Formula & Space group & System & Method & Remark & Result \\
\hline
Ir-Cu-Ag compound IrCu$_{4}$Ag & P3m1 & +3% strain along the [11$\bar{2}$0] axis, no transverse cell relaxation & PBEsol & - & E(ε) − E(0) 9.202 meV atom⁻¹; uniaxial stress σ (positive in tension) 7.334 GPa \\
calcium iron nickel carbide Ca$_{4}$FeNi$_{2}$C$_{5}$ & C2/m & (001) in-plane biaxial strain of +3%, no out-of-plane cell relaxation & PBEsol & not the ground state; doubtful & E(ε) − E(0) 14.26 meV atom⁻¹ \\
hafnium cobalt phosphide Hf$_{4}$CoP & P4/mcc & [001] axis strained uniaxially by -1.5% & r2SCAN & doubtful & E(ε) − E(0) 2.544 meV atom⁻¹ \\
Ta-Mo-Fe compound TaMoFe$_{4}$ & P$\bar{3}$m1 & -1.2% (0001) biaxial strain & EAM (force field) & - & E(ε) − E(0) 4.473 meV atom⁻¹; mean biaxial stress (tension positive) -4.611 GPa \\